Simulation summary

compound & space group & system & functional & result \\
\hline
YF$_3$ & #165 & Ca-on-Y substitution, site fraction 1/6 & DFT (PBEsol) & calculated widest gap near the Fermi level 7.654 eV; calculated gap between filled and empty levels 0.000 eV \\
Co$_4$ZrGe$_6$ & #121 & - & r2SCAN+rVV10 & formation energy -0.22 eV per atom \\
Al$_2$NiSr(11$\bar{2}$0) surface & #160 & film 8.4 angstroms in thickness & r2SCAN+rVV10 & surface energy 1.17 J/m² \\
AuSrF$_4$ & #140 & neutral Au self-interstitial, 24-site supercell & DFT (PBEsol) & density of states within about 0.4 eV of the Fermi level 0.290 states/eV per atom \\